Relaxed structures from a DFT study of a Si vacancy near the interface of pseudomorphic Si0.5Ge0.5 on Si(001)

They can include metastable forms and reference structures, such as a clean host or a free molecule. Learned potentials proposed many of the starting structures, and made any amorphous part.

A periodic cell (Ge60Si179), relaxed in r2SCAN:
239
Lattice="12.174 0 0 0 12.174 0 0 0 33.1968" pbc="T T T"
Ge 7.909 0.597 0.69
Si 11.591 1.824 0.666
Si 3.042 3.026 0.725
Si 6.673 4.268 0.67
Ge 10.345 5.473 0.66
Ge 1.83 6.673 0.708
Si 5.462 7.966 0.686
Ge 9.115 9.163 0.696
Ge 0.622 10.31 0.69
Si 4.264 11.574 0.724
Ge 0.022 0.023 2.104
Si 3.649 1.211 2.111
Ge 7.249 2.455 2.109
Ge 10.994 3.631 2.097
Si 2.41 4.82 2.11
Ge 6.072 6.111 2.054
Ge 9.785 7.318 2.127
Si 1.225 8.499 2.121
Si 4.889 9.765 2.097
Si 8.48 10.963 2.125
Si 1.859 0.615 3.515
Si 5.442 1.794 3.52
Ge 9.126 3.045 3.523
Si 0.623 4.26 3.522
Ge 4.226 5.478 3.502
Ge 7.898 6.732 3.528
Si 11.633 7.882 3.52
Ge 3.053 9.15 3.511
Si 6.68 10.365 3.513
Ge 10.317 11.56 3.508
Si 6.078 0 4.906
Ge 1.218 2.428 4.947
Ge 4.858 3.621 4.947
Si 0.02 6.067 4.893
Si 3.643 7.307 4.906
Si 7.284 8.565 4.901
Ge 10.991 9.705 4.911
Si 2.462 11.006 4.91
Ge 9.722 1.214 4.995
Ge 8.495 4.875 4.968
Si 7.848 0.618 6.335
Ge 1.84 6.663 6.32
Ge 5.471 7.906 6.296
Ge 9.121 9.092 6.33
Ge 0.642 10.421 6.344
Si 4.262 11.599 6.285
Si 11.572 1.816 6.385
Si 3.032 3.057 6.371
Si 6.683 4.221 6.359
Ge 10.392 5.479 6.355
Si 7.261 2.416 7.727
Si 10.988 3.628 7.738
Ge 1.2 8.525 7.749
Ge 4.848 9.779 7.71
Ge 8.548 10.989 7.734
Si 0.004 0.04 7.801
Ge 3.653 1.218 7.755
Si 2.458 4.852 7.758
Ge 6.08 6.054 7.76
Si 9.72 7.281 7.768
Ge 9.127 3.015 9.093
Si 7.92 6.693 9.133
Si 1.818 0.627 9.179
Si 5.481 1.867 9.157
Ge 0.625 4.242 9.174
Si 4.243 5.446 9.161
Ge 11.526 7.903 9.197
Ge 3.032 9.156 9.192
Ge 6.698 10.368 9.16
Si 10.377 11.545 9.16
Si 4.832 3.644 10.549
Ge 8.512 4.871 10.533
Ge 6.106 0.063 10.586
Ge 9.737 1.182 10.569
Si 1.266 2.425 10.597
Si 0.033 6.078 10.585
Ge 3.66 7.266 10.595
Ge 7.312 8.496 10.576
Si 10.911 9.747 10.579
Si 2.399 11.001 10.554
Si 7.931 0.618 12.023
Ge 11.603 1.805 11.994
Si 3.057 3.06 11.986
Ge 6.663 4.222 11.971
Ge 10.366 5.489 11.967
Si 1.825 6.64 11.989
Si 5.492 7.884 11.983
Si 9.116 9.171 11.985
Ge 0.583 10.368 11.96
Ge 4.215 11.606 11.967
Si 3.65 1.261 13.373
Si 7.325 2.423 13.392
Ge 10.954 3.654 13.434
Si 2.449 4.864 13.403
Ge 6.057 6.078 13.433
Ge 9.673 7.324 13.403
Ge 1.219 8.486 13.363
Ge 4.891 9.729 13.353
Si 8.553 10.978 13.375
Si 12.157 12.154 13.418
Ge 1.838 0.612 14.77
Ge 5.48 1.83 14.801
Si 9.086 3.062 14.8
Si 0.642 4.274 14.777
Si 4.232 5.476 14.849
Si 7.886 6.639 14.845
Ge 11.534 7.946 14.817
Ge 3.074 9.077 14.812
Ge 6.73 10.381 14.793
Si 10.343 11.562 14.783
Si 6.082 0.004 16.227
Ge 9.692 1.222 16.186
Ge 1.219 2.464 16.21
Si 4.864 3.665 16.212
Si 8.479 4.821 16.235
Ge 0.01 6.07 16.203
Ge 7.313 8.499 16.223
Si 10.941 9.787 16.204
Ge 2.472 10.946 16.227
Si 3.688 7.294 16.262
Si 7.869 0.594 17.624
Si 11.536 1.837 17.569
Si 3.074 3.059 17.599
Si 6.654 4.19 17.646
Si 10.317 5.447 17.568
Si 1.85 6.707 17.592
Si 9.155 9.136 17.594
Si 0.596 10.35 17.564
Si 4.306 11.575 17.634
Si 5.492 7.967 17.671
Si 12.164 0.008 18.891
Si 10.909 3.637 18.939
Si 2.426 4.873 18.944
Si 9.763 7.295 18.922
Si 1.242 8.54 18.93
Si 3.646 1.223 18.971
Si 6.088 6.079 18.951
Si 8.527 10.951 18.968
Si 7.18 2.309 19.096
Si 4.981 9.856 19.101
Si 1.781 0.623 20.252
Si 9.084 3.007 20.302
Si 0.58 4.258 20.28
Si 4.251 5.479 20.296
Si 7.932 6.694 20.279
Si 11.591 7.908 20.282
Si 3.07 9.172 20.297
Si 10.382 11.561 20.259
Si 5.321 1.611 20.577
Si 6.844 10.547 20.559
Si 9.721 1.171 21.628
Si 1.186 2.436 21.634
Si 8.509 4.858 21.644
Si 0.002 6.085 21.645
Si 3.663 7.324 21.643
Si 7.357 8.529 21.649
Si 10.981 9.739 21.63
Si 2.443 11.012 21.622
Si 4.82 3.64 21.661
Si 7.815 0.354 22.737
Si 4.359 11.84 22.715
Si 11.541 1.81 22.995
Si 2.985 3.094 23.017
Si 6.673 4.236 22.986
Si 10.347 5.459 22.993
Si 1.827 6.719 22.993
Si 5.502 7.947 22.979
Si 9.183 9.085 23.015
Si 0.626 10.371 22.991
Si 7.255 2.279 24.184
Si 4.923 9.909 24.17
Si 3.635 1.248 24.307
Si 10.938 3.631 24.347
Si 6.086 6.092 24.341
Si 1.232 8.55 24.343
Si 8.537 10.932 24.311
Si 12.17 0.003 24.351
Si 2.403 4.908 24.37
Si 9.77 7.272 24.369
Si 9.075 2.966 25.62
Si 3.102 9.217 25.607
Si 1.827 0.616 25.689
Si 5.474 1.818 25.659
Si 0.584 4.268 25.716
Si 4.259 5.492 25.701
Si 7.915 6.684 25.702
Si 11.588 7.917 25.716
Si 6.696 10.361 25.658
Si 10.343 11.566 25.696
Si 6.085 0.002 27.037
Si 4.88 3.649 27.038
Si 8.5 4.817 27.016
Si 3.67 7.362 27.006
Si 7.293 8.527 27.036
Si 2.447 10.97 27.039
Si 9.727 1.211 27.052
Si 1.221 2.442 27.056
Si 12.172 6.093 27.079
Si 10.951 9.742 27.06
Si 7.9 0.606 28.415
Si 11.563 1.828 28.409
Si 3.055 3.048 28.409
Si 6.693 4.25 28.417
Si 10.326 5.456 28.399
Si 1.847 6.728 28.396
Si 5.477 7.918 28.406
Si 9.114 9.136 28.411
Si 0.618 10.357 28.404
Si 4.266 11.572 28.41
Si 0.011 0.006 29.773
Si 3.654 1.222 29.777
Si 7.297 2.426 29.788
Si 10.958 3.65 29.778
Si 2.456 4.89 29.76
Si 6.079 6.084 29.769
Si 9.713 7.292 29.761
Si 1.219 8.537 29.773
Si 4.868 9.741 29.768
Si 8.514 10.961 29.783
Si 9.131 3.036 31.142
Si 0.628 4.265 31.123
Si 7.893 6.696 31.141
Si 11.552 7.912 31.112
Si 3.048 9.138 31.141
Si 6.682 10.35 31.141
Si 10.355 11.572 31.129
Si 1.837 0.61 31.15
Si 5.466 1.829 31.156
Si 4.264 5.483 31.153
Si 9.767 1.22 32.506
Si 1.238 2.443 32.512
Si 4.847 3.651 32.528
Si 8.485 4.856 32.492
Si 0.005 6.093 32.467
Si 3.668 7.321 32.509
Si 7.276 8.523 32.503
Si 10.951 9.741 32.477
Si 2.47 10.962 32.516
Si 6.055 12.166 32.508

A periodic cell (Ge60Si179, charge +1, net moment 1 μB), relaxed in r2SCAN:
239
Lattice="12.174 0 0 0 12.174 0 0 0 33.1968" pbc="T T T"
Ge 7.915 0.587 0.693
Si 11.595 1.81 0.677
Si 3.05 3.014 0.733
Si 6.681 4.256 0.673
Ge 10.35 5.463 0.669
Ge 1.838 6.662 0.717
Si 5.469 7.955 0.69
Ge 9.121 9.153 0.703
Ge 0.631 10.301 0.701
Si 4.272 11.563 0.728
Ge 0.028 0.013 2.113
Si 3.656 1.2 2.115
Ge 7.254 2.445 2.111
Ge 10.999 3.621 2.102
Si 2.417 4.809 2.113
Ge 6.078 6.1 2.055
Ge 9.788 7.309 2.131
Si 1.23 8.489 2.125
Si 4.895 9.754 2.099
Si 8.483 10.953 2.128
Si 1.864 0.608 3.516
Si 5.447 1.787 3.52
Ge 9.129 3.038 3.523
Si 0.628 4.253 3.522
Ge 4.232 5.47 3.502
Ge 7.901 6.724 3.528
Si 11.636 7.875 3.519
Ge 3.058 9.143 3.51
Si 6.683 10.357 3.513
Ge 10.32 11.552 3.509
Ge 1.224 2.423 4.943
Ge 4.862 3.615 4.945
Si 0.022 6.06 4.89
Si 3.646 7.3 4.902
Si 7.285 8.558 4.898
Ge 10.992 9.697 4.907
Si 2.466 10.998 4.907
Si 6.081 12.168 4.903
Ge 9.725 1.208 4.991
Ge 8.495 4.869 4.966
Si 7.85 0.616 6.329
Ge 10.392 5.475 6.348
Ge 1.842 6.657 6.313
Ge 5.472 7.901 6.291
Ge 9.121 9.088 6.322
Ge 0.643 10.416 6.334
Si 4.265 11.594 6.28
Si 11.575 1.814 6.375
Si 3.035 3.053 6.366
Si 6.684 4.219 6.357
Ge 3.655 1.215 7.747
Si 7.262 2.414 7.72
Si 10.989 3.626 7.727
Si 2.459 4.848 7.749
Ge 1.199 8.52 7.736
Ge 4.848 9.775 7.701
Ge 8.548 10.986 7.723
Si 0.007 0.038 7.784
Ge 6.075 6.051 7.756
Si 9.716 7.277 7.757
Si 5.481 1.867 9.147
Ge 9.128 3.017 9.082
Si 7.917 6.694 9.123
Ge 6.697 10.369 9.147
Si 10.38 11.55 9.139
Si 1.817 0.622 9.163
Ge 0.625 4.239 9.161
Si 4.237 5.446 9.156
Ge 11.523 7.902 9.181
Ge 3.028 9.153 9.177
Si 4.83 3.644 10.539
Ge 8.51 4.873 10.517
Si 2.398 10.999 10.537
Ge 6.105 0.063 10.572
Ge 9.736 1.182 10.551
Si 1.262 2.419 10.578
Si 0.028 6.077 10.567
Ge 3.647 7.269 10.586
Ge 7.307 8.499 10.561
Si 10.911 9.754 10.551
Ge 10.366 5.49 11.95
Ge 0.579 10.368 11.94
Ge 4.21 11.607 11.947
Si 7.932 0.621 12.005
Ge 11.599 1.804 11.976
Si 3.048 3.056 11.964
Ge 6.664 4.227 11.955
Si 1.808 6.646 11.98
Si 5.485 7.887 11.964
Si 9.121 9.187 11.954
Si 3.641 1.261 13.349
Ge 4.88 9.732 13.332
Si 7.328 2.427 13.372
Ge 10.95 3.649 13.414
Si 2.431 4.86 13.372
Ge 6.056 6.087 13.409
Ge 9.688 7.346 13.359
Ge 1.188 8.496 13.359
Si 8.55 10.981 13.354
Si 12.151 12.148 13.397
Ge 1.827 0.619 14.749
Ge 5.473 1.842 14.764
Si 9.086 3.06 14.786
Si 0.629 4.278 14.759
Si 4.219 5.466 14.799
Si 7.909 6.673 14.784
Ge 11.507 7.964 14.839
Ge 3.061 9.081 14.793
Ge 6.724 10.383 14.768
Si 10.338 11.555 14.771
Si 6.073 0.017 16.178
Ge 9.708 1.209 16.173
Ge 1.208 2.468 16.187
Si 4.859 3.676 16.169
Si 8.516 4.876 16.159
Ge 0.006 6.075 16.191
Si 3.654 7.271 16.206
Ge 7.317 8.503 16.187
Si 10.886 9.806 16.242
Ge 2.429 10.939 16.204
Si 6.688 4.287 17.518
Si 7.85 0.596 17.592
Si 11.538 1.833 17.575
Si 3.068 3.059 17.56
Si 10.319 5.469 17.557
Si 1.853 6.698 17.583
Si 5.484 7.915 17.59
Si 0.567 10.354 17.584
Si 4.302 11.578 17.587
Si 9.063 9.185 17.667
Si 12.12 0 18.927
Si 3.639 1.226 18.916
Si 7.286 2.469 18.89
Si 10.937 3.658 18.928
Si 2.446 4.866 18.931
Si 6.098 6.082 18.922
Si 9.75 7.312 18.92
Si 1.235 8.529 18.915
Si 4.896 9.756 18.921
Si 8.319 10.991 19.061
Si 1.804 0.597 20.272
Si 5.488 1.81 20.258
Si 9.115 3.034 20.276
Si 0.609 4.253 20.274
Si 4.278 5.461 20.282
Si 7.926 6.692 20.279
Si 11.586 7.905 20.286
Si 3.089 9.136 20.292
Si 10.271 11.55 20.298
Si 6.189 12.092 21.461
Si 9.748 1.222 21.646
Si 1.222 2.427 21.631
Si 4.883 3.635 21.643
Si 8.529 4.861 21.638
Si 0.011 6.076 21.64
Si 3.668 7.289 21.639
Si 7.306 8.511 21.611
Si 10.954 9.731 21.632
Si 2.444 10.954 21.63
Si 7.917 0.56 22.95
Si 4.35 11.518 22.895
Si 11.58 1.821 22.998
Si 3.057 3.023 22.985
Si 6.708 4.244 22.992
Si 10.356 5.467 22.994
Si 1.839 6.681 22.994
Si 5.5 7.901 22.98
Si 9.124 9.116 22.978
Si 0.616 10.338 22.989
Si 3.704 1.179 24.297
Si 7.304 2.401 24.328
Si 9.743 7.292 24.349
Si 1.225 8.51 24.348
Si 4.891 9.727 24.33
Si 8.529 10.938 24.343
Si 0.01 12.161 24.349
Si 10.967 3.643 24.355
Si 2.448 4.852 24.351
Si 6.1 6.072 24.351
Si 1.864 0.583 25.676
Si 5.492 1.8 25.697
Si 9.139 3.011 25.696
Si 0.622 4.249 25.712
Si 4.272 5.46 25.709
Si 7.923 6.678 25.711
Si 11.573 7.901 25.71
Si 3.059 9.122 25.695
Si 6.707 10.329 25.706
Si 10.357 11.55 25.708
Si 9.75 1.199 27.072
Si 1.246 2.414 27.05
Si 4.883 3.63 27.063
Si 8.527 4.841 27.063
Si 0.01 6.075 27.073
Si 3.661 7.293 27.06
Si 7.312 8.505 27.07
Si 10.963 9.725 27.072
Si 2.45 10.944 27.06
Si 6.098 12.154 27.067
Si 7.92 0.592 28.431
Si 11.591 1.808 28.418
Si 3.058 3.029 28.427
Si 6.706 4.236 28.431
Si 10.355 5.456 28.426
Si 1.837 6.69 28.43
Si 5.484 7.893 28.425
Si 9.135 9.117 28.434
Si 0.623 10.34 28.422
Si 4.271 11.551 28.427
Si 3.661 1.204 29.791
Si 7.309 2.412 29.799
Si 10.976 3.632 29.787
Si 2.45 4.861 29.787
Si 6.088 6.066 29.788
Si 9.737 7.284 29.788
Si 1.227 8.52 29.789
Si 4.876 9.721 29.781
Si 8.527 10.945 29.797
Si 0.022 12.164 29.79
Si 9.144 3.022 31.148
Si 0.63 4.243 31.148
Si 11.568 7.904 31.137
Si 6.692 10.336 31.148
Si 10.365 11.561 31.143
Si 1.846 0.594 31.165
Si 5.475 1.815 31.163
Si 4.268 5.466 31.164
Si 7.906 6.681 31.152
Si 3.056 9.122 31.153
Si 9.774 1.208 32.516
Si 1.243 2.424 32.529
Si 4.854 3.636 32.535
Si 8.496 4.841 32.499
Si 0.013 6.079 32.482
Si 3.674 7.306 32.518
Si 7.284 8.51 32.509
Si 10.961 9.733 32.493
Si 2.478 10.947 32.526
Si 6.063 12.152 32.513

A periodic cell (Ge60Si179, charge +1, net moment 1 μB), relaxed in r2SCAN:
239
Lattice="12.174 0 0 0 12.174 0 0 0 33.1968" pbc="T T T"
Ge 7.912 0.593 0.697
Si 11.592 1.816 0.682
Si 3.046 3.019 0.737
Si 6.68 4.262 0.677
Ge 10.348 5.469 0.674
Ge 1.835 6.667 0.722
Si 5.466 7.96 0.694
Ge 9.119 9.159 0.707
Ge 0.627 10.306 0.705
Si 4.268 11.568 0.732
Ge 0.024 0.019 2.116
Si 3.653 1.205 2.118
Ge 7.252 2.451 2.115
Ge 10.997 3.627 2.106
Si 2.415 4.815 2.118
Ge 6.076 6.106 2.058
Ge 9.785 7.315 2.135
Si 1.227 8.495 2.129
Si 4.892 9.759 2.102
Si 8.481 10.96 2.131
Si 1.861 0.614 3.519
Si 5.444 1.793 3.522
Ge 9.127 3.044 3.526
Si 0.626 4.259 3.526
Ge 4.23 5.476 3.505
Ge 7.898 6.731 3.531
Si 11.634 7.881 3.524
Ge 3.055 9.149 3.514
Si 6.681 10.364 3.515
Ge 10.317 11.559 3.513
Si 6.078 0 4.905
Ge 1.221 2.429 4.947
Ge 4.86 3.621 4.947
Si 0.021 6.067 4.894
Si 3.645 7.307 4.905
Si 7.283 8.565 4.901
Ge 10.99 9.704 4.91
Si 2.463 11.005 4.91
Ge 9.722 1.215 4.995
Ge 8.494 4.875 4.968
Si 7.847 0.622 6.331
Ge 1.841 6.665 6.316
Ge 5.47 7.909 6.293
Ge 9.118 9.096 6.325
Ge 0.641 10.424 6.338
Si 4.263 11.602 6.282
Si 11.572 1.821 6.378
Si 3.033 3.06 6.367
Si 6.682 4.226 6.357
Ge 10.39 5.483 6.351
Ge 3.653 1.222 7.748
Si 7.259 2.422 7.722
Si 10.987 3.633 7.73
Ge 1.199 8.529 7.739
Ge 4.847 9.783 7.703
Ge 8.545 10.994 7.725
Si 0.004 0.046 7.788
Si 2.458 4.856 7.751
Ge 6.076 6.059 7.756
Si 9.716 7.286 7.759
Si 5.479 1.874 9.149
Ge 9.124 3.025 9.082
Si 7.916 6.702 9.124
Ge 6.695 10.377 9.15
Si 10.376 11.557 9.142
Si 1.816 0.631 9.165
Ge 0.624 4.248 9.161
Si 4.239 5.454 9.155
Ge 11.523 7.911 9.182
Ge 3.029 9.162 9.181
Si 4.829 3.652 10.54
Ge 8.509 4.881 10.52
Si 2.397 11.008 10.539
Ge 6.102 0.071 10.576
Ge 9.732 1.192 10.552
Si 1.261 2.429 10.579
Si 0.028 6.087 10.566
Ge 3.651 7.275 10.585
Ge 7.306 8.507 10.563
Si 10.91 9.762 10.555
Ge 10.364 5.501 11.948
Ge 0.579 10.376 11.94
Si 7.93 0.63 12.007
Ge 11.598 1.815 11.972
Si 3.049 3.065 11.966
Ge 6.663 4.234 11.957
Si 1.811 6.652 11.974
Si 5.484 7.896 11.967
Si 9.118 9.194 11.956
Ge 4.209 11.616 11.951
Ge 4.878 9.739 13.338
Si 3.642 1.271 13.355
Si 7.327 2.435 13.377
Ge 10.951 3.663 13.41
Si 2.431 4.869 13.374
Ge 6.052 6.094 13.412
Ge 9.683 7.355 13.365
Ge 1.201 8.5 13.351
Si 8.551 10.992 13.356
Si 12.151 12.163 13.392
Ge 1.823 0.628 14.745
Ge 5.476 1.845 14.774
Si 9.093 3.074 14.781
Si 0.628 4.286 14.759
Si 4.215 5.477 14.804
Si 7.9 6.681 14.791
Ge 11.519 7.965 14.818
Ge 3.056 9.089 14.793
Ge 6.724 10.395 14.766
Si 10.345 11.569 14.761
Si 6.075 0.018 16.194
Ge 9.714 1.228 16.165
Ge 1.212 2.478 16.189
Si 4.858 3.685 16.175
Si 8.508 4.881 16.166
Ge 0.002 6.081 16.192
Si 3.655 7.28 16.215
Ge 7.306 8.517 16.195
Si 10.914 9.81 16.213
Ge 2.436 10.96 16.2
Si 6.683 4.284 17.533
Si 7.874 0.616 17.573
Si 11.549 1.84 17.574
Si 3.074 3.066 17.568
Si 10.313 5.469 17.559
Si 1.841 6.704 17.58
Si 5.467 7.926 17.591
Si 9.113 9.166 17.607
Si 0.575 10.363 17.57
Si 4.284 11.582 17.579
Si 12.165 0.015 18.927
Si 3.666 1.233 18.928
Si 7.275 2.454 18.915
Si 10.932 3.657 18.93
Si 2.438 4.873 18.932
Si 6.082 6.095 18.926
Si 9.739 7.317 18.921
Si 1.205 8.531 18.916
Si 4.876 9.782 18.971
Si 8.455 11.002 18.993
Si 1.833 0.619 20.273
Si 5.477 1.835 20.291
Si 9.1 3.048 20.278
Si 0.599 4.26 20.276
Si 4.261 5.482 20.285
Si 7.912 6.707 20.272
Si 11.569 7.908 20.283
Si 3.035 9.133 20.275
Si 10.339 11.573 20.285
Si 6.647 10.404 20.421
Si 9.652 1.197 21.63
Si 1.187 2.426 21.632
Si 4.86 3.648 21.636
Si 8.51 4.879 21.642
Si 0.002 6.083 21.641
Si 3.659 7.312 21.639
Si 10.984 9.748 21.634
Si 2.515 10.984 21.619
Si 7.314 8.534 21.663
Si 4.425 11.547 22.921
Si 7.816 0.53 22.97
Si 11.521 1.807 22.993
Si 3.031 3.031 22.986
Si 6.687 4.248 22.995
Si 10.348 5.469 22.996
Si 1.836 6.685 22.994
Si 5.494 7.884 23.007
Si 9.164 9.116 23.008
Si 0.661 10.354 22.991
Si 3.72 1.193 24.288
Si 7.272 2.391 24.317
Si 1.234 8.518 24.348
Si 4.916 9.735 24.335
Si 8.51 10.936 24.346
Si 0.006 12.166 24.34
Si 10.947 3.638 24.35
Si 2.437 4.856 24.355
Si 6.092 6.064 24.369
Si 9.754 7.288 24.364
Si 1.863 0.587 25.67
Si 5.48 1.816 25.72
Si 9.125 3.005 25.693
Si 0.61 4.249 25.709
Si 4.262 5.461 25.719
Si 7.922 6.679 25.72
Si 11.58 7.905 25.717
Si 3.059 9.134 25.698
Si 6.711 10.323 25.734
Si 10.355 11.56 25.708
Si 1.244 2.42 27.047
Si 9.742 1.202 27.072
Si 4.873 3.64 27.082
Si 8.517 4.839 27.065
Si 0.008 6.076 27.076
Si 3.663 7.3 27.063
Si 7.314 8.498 27.088
Si 10.958 9.729 27.072
Si 2.449 10.954 27.059
Si 6.093 12.16 27.074
Si 7.915 0.596 28.438
Si 11.589 1.811 28.417
Si 3.05 3.033 28.436
Si 6.701 4.242 28.441
Si 10.351 5.456 28.426
Si 1.835 6.695 28.431
Si 5.48 7.895 28.436
Si 9.135 9.12 28.443
Si 0.618 10.348 28.422
Si 4.267 11.558 28.434
Si 3.655 1.208 29.798
Si 7.306 2.416 29.806
Si 10.973 3.636 29.788
Si 2.446 4.867 29.793
Si 6.085 6.069 29.797
Si 9.735 7.285 29.792
Si 1.224 8.524 29.789
Si 4.872 9.725 29.787
Si 8.525 10.95 29.803
Si 0.018 12.169 29.792
Si 11.566 7.907 31.14
Si 10.361 11.566 31.148
Si 1.841 0.598 31.17
Si 5.471 1.819 31.168
Si 9.143 3.026 31.152
Si 0.626 4.249 31.152
Si 4.265 5.47 31.171
Si 7.904 6.686 31.158
Si 3.051 9.127 31.156
Si 6.688 10.341 31.153
Si 9.772 1.214 32.52
Si 1.24 2.429 32.532
Si 4.851 3.64 32.541
Si 8.495 4.846 32.503
Si 0.01 6.084 32.487
Si 3.67 7.311 32.522
Si 7.282 8.515 32.514
Si 10.958 9.737 32.496
Si 2.473 10.95 32.531
Si 6.06 12.157 32.518
